Computed values

Compound	System	Theory	Remark	Result
a-Si4O5N2	reaction Si-N + HBr → Si-Br + H-N of one molecule with one Si-N bond, one typical site, r(Si–N) = 1.73 Å, CN of attacked Si = 2 O + 2 N, CN of leaving N = 3 Si, θ(Si–N–Si) = 107°, 129° from the reacting bond	r2SCAN+rVV10	barely checked against measurements; a learned potential made the glass; probably about 0.2 eV too low, to judge by coupled cluster on molecules; the highest of 2 saddles; the attacked bond doesn't fully break	transition-state energy relative to the gas-phase molecule and pristine glass 1.58 eV; activation energy relative to the molecule's lowest-energy state next to the bond 2.01 eV
Si30B8O72 model of borosilicate glass with four B for every 15 Si	reaction B-O + HCl → B-Cl + H-O of one molecule with one B-O bond, one site picked for a low-lying product, d(B–O) = 1.37 Å, ∠B–O–B = 130°, attacked B bound to 3 O, leaving O to 2 B	r2SCAN on r2SCAN+rVV10 geometries	barely checked against measurements; the glass is a bond-switching model; probably about 0.2 eV too low, to judge by coupled cluster on molecules	transition-state energy relative to the gas-phase molecule and pristine glass 0.79 eV; activation energy relative to the molecule's lowest-energy state next to the bond 1.00 eV
a-Y2O3	reaction Y-O + NH3 → Y-NH2 + H-O of one molecule with one Y-O bond, one site picked for a low TS, d(Y–O) = 2.12 Å, CN(attacked Y) = 5 O, CN(leaving O) = 4 Y, ∠Y–O–Y = 96°, 98°, 160° to the bond	rev-vdW-DF2 on r2SCAN+rVV10 geometries	barely checked against measurements; a learned potential made the glass; other bonds change too; probably about 0.2 eV too low, to judge by coupled cluster on molecules; the search is unsure in glasses with a metal; the attacked bond doesn't fully break	transition-state energy relative to the gas-phase molecule and pristine glass -0.03 eV
Si40O40N18C10H14 model of amorphous SiOCN with 11 at.% hydrogen	reaction Si-C + H2S → Si-SH + H-C of one molecule with one Si-C bond, attack on one representative Si center with 2 O, 1 N and 1 C neighbors, breaking its 1.88 Å bond to C with 2 H and 2 Si neighbors at 106°, 106° and 129° to that bond	PBE0-D3(BJ) on r2SCAN+rVV10 geometries	barely checked against measurements; the glass is a bond-switching model; probably about 0.2 eV too low, to judge by coupled cluster on molecules	transition-state energy relative to the gas-phase molecule and pristine glass 2.40 eV; activation energy relative to the molecule's lowest-energy state next to the bond 2.03 eV
a-SiO2 (normal density, bond-switching model)	reaction Si-O + HBr → Si-Br + H-O of one molecule with one Si-O bond, one bond selected for low E_TS, r = 1.62 Å, CN(attacked Si) = 4 O, CN(leaving O) = 2 Si, θ(Si–O–Si) = 122°	r2SCAN+rVV10	barely checked against measurements; the glass is a bond-switching model; probably about 0.2 eV too low, to judge by coupled cluster on molecules; the attacked bond doesn't fully break	transition-state energy relative to the gas-phase molecule and pristine glass 0.58 eV; activation energy relative to the molecule's lowest-energy state next to the bond 0.44 eV
a-Zr2Al2O7	reaction Al-O + H2 → Al-H + H-O of one molecule with one Al-O bond, at one 1.81 Å bond selected for low product energy, attacked Al coordinated by 5 O, leaving O by 2 Al and 1 Zr, its other bonds at 104° and 136° to the breaking bond	r2SCAN on r2SCAN+rVV10 geometries	barely checked against measurements; a learned potential made the glass; probably about 0.2 eV too low, to judge by coupled cluster on molecules; the search is unsure in glasses with a metal; the attacked bond doesn't fully break	transition-state energy relative to the gas-phase molecule and pristine glass 1.87 eV; activation energy relative to the molecule's lowest-energy state next to the bond 0.81 eV
OH-terminated β-Ga2O3(010) with 5.8 terminal OH/nm² plus 5.8 bridging OH/nm²	reaction O-H* + Sn(OMe)4 → O-Sn(OMe)3* + MeOH (first ligand exchange), 1.37 nm² surface cell	ωB97M-V//r2SCAN+rVV10	r2SCAN+rVV10 missed its lab check on barriers; a higher saddle may lie on the way	transition-state energy relative to the separated reactants -2.18 eV; reverse activation energy from the adsorbed products 0.05 eV
Si(100)-(2×1), with one Cl on each dimer atom	etch step (*Ge)2(*GeCl)SiCl + Cl(g) → (*Ge)(*GeCl)SiCl2 + *Ge• (Cl• breaking the Si-Ge back bond, from the Si side; Ge in place of three of the site's Si neighbours), 1.18 nm² cell	RPBE//r2SCAN+rVV10	r2SCAN+rVV10 missed its lab check on barriers; its electronic state is in doubt; semilocal DFT tends to lower or remove radicals' barriers; the saddle covers only part of the step; the saddle may be that of another motion; without the halogen atom's spin-orbit coupling	transition-state energy relative to the separated reactants -0.51 eV
a-GeO2	reaction Ge-O + HBr → Ge-Br + H-O of one molecule with one Ge-O bond, for one representative 1.74 Å Ge–O bond, attacked Ge coordinated by 4 O, leaving O by 2 Ge, Ge–O–Ge angle 127°	PBE0-D3(BJ) on r2SCAN+rVV10 geometries	barely checked against measurements; a learned potential made the glass; probably about 0.2 eV too low, to judge by coupled cluster on molecules; the attacked bond doesn't fully break; a higher saddle may lie on the way	transition-state energy relative to the gas-phase molecule and pristine glass 0.77 eV; activation energy relative to the molecule's lowest-energy state next to the bond 1.24 eV
porous low-k organosilicate glass (SiCOH) with two methyl groups per three Si atoms (simulated as Si27C18O45H54)	reaction Si-CH3 + CH3OH → Si-OCH3 + CH4 of one molecule with one Si-CH3 bond, one bond selected for low E_TS, r = 1.84 Å, θ(Si–C–X) = 111°/111°/112°, nearest neighbors of attacked Si: 3 O and 1 C, of leaving C: 3 H and 1 Si	PBE0-D3(BJ) on r2SCAN+rVV10 geometries	barely checked against measurements; the glass is a bond-switching model; probably about 0.2 eV too low, to judge by coupled cluster on molecules	transition-state energy relative to the gas-phase molecule and pristine glass 1.59 eV; activation energy relative to the molecule's lowest-energy state next to the bond 2.16 eV
H12Si108 model of a-Si:H with 10% H	reaction Si-H + CH3OH → Si-OCH3 + H2 of one molecule with one Si-H bond, one bond chosen as typical (1.49 Å), attacked Si coordinated by 1 H and 3 Si, leaving H by 1 Si	PBE0-D3(BJ) on r2SCAN+rVV10 geometries	barely checked against measurements; a learned potential made the glass; some cells of the glass have a lower form; probably about 0.2 eV too low, to judge by coupled cluster on molecules	transition-state energy relative to the gas-phase molecule and pristine glass 1.71 eV
a-TiO2	reaction Ti-O + CH3OH → Ti-OCH3 + H-O of one molecule with one Ti-O bond, for one representative 1.97 Å Ti–O bond, attacked Ti coordinated by 6 O, leaving O by 3 Ti, at 102° and 145° to the breaking bond	r2SCAN+rVV10	barely checked against measurements; a learned potential made the glass; other bonds change too; probably about 0.2 eV too low, to judge by coupled cluster on molecules; the search is unsure in glasses with a metal; the attacked bond doesn't fully break	transition-state energy relative to the gas-phase molecule and pristine glass 3.31 eV
amorphous Si2N2O with 1.7 NH2, 3.4 OH and 3.4 NH per nm²	etch step (*NH)2(*O)Si(OH) + HF(g) + NH3(g) → (*NH)2(*O)SiF + H2O(g) + NH3(g) (HF replacing OH, with NH3 as the proton's relay), at the Si that starts bonded to O at 1.62, O at 1.66, N at 1.70 and N at 1.73 Å, whose 1.62 Å bond breaks, 1.18 nm² cell	r2SCAN+rVV10	this method missed its lab check on barriers; a higher saddle may lie on the way; its edge-sharing tetrahedra may be unusually reactive; one patch of a glass that a learned potential made; one site of one small amorphous model; the saddle covers only a later part of the step; the surface is metastable, as it has a lower form	transition-state energy relative to the separated reactants -0.44 eV
a-GeSe2	reaction Se-Se + HBr → Se-Br + H-Se of one molecule with one Se-Se bond, minimum over the sampled bonds of this type	PBE0-D3(BJ) on r2SCAN+rVV10 geometries	barely checked against measurements; a learned potential made the glass; probably about 0.2 eV too low, to judge by coupled cluster on molecules	transition-state energy relative to the gas-phase molecule and pristine glass 0.71 eV
a-CaMgSi2O6	reaction Si-O + NH3 → Si-NH2 + H-O of one molecule with one Si-O bond, at one 1.62 Å bond picked for a low transition state, with the attacked Si bonded to 4 O, and the leaving O to 1 Si, 2 Mg and 1 Ca at angles of 77°, 96° and 147° to the bond	PBE0-D3(BJ) on r2SCAN+rVV10 geometries	barely checked against measurements; a learned potential made the glass; other bonds change too; probably about 0.2 eV too low, to judge by coupled cluster on molecules; the search is unsure in glasses with a metal; the highest of 3 saddles; the attacked bond doesn't fully break	transition-state energy relative to the gas-phase molecule and pristine glass 1.04 eV
a-GeS2	reaction S-S + H2 → S-H + H-S of one molecule with one S-S bond, mean value for 2 representative bonds	PBE0-D3(BJ) on r2SCAN+rVV10 geometries	barely checked against measurements; a learned potential made the glass; probably about 0.2 eV too low, to judge by coupled cluster on molecules; many such bonds gave no path; at some sites it includes a lasting rearrangement of the glass	transition-state energy relative to the gas-phase molecule and pristine glass 2.16 eV